DFT results

At the r²SCAN+rVV10 level, tetragonal K2HgSe2 (I4/mmm, no. 139) shows a density of 3.95 g/cm³, an energy above competing phases of 19 meV/atom and a cohesive energy of 2.57 eV/atom.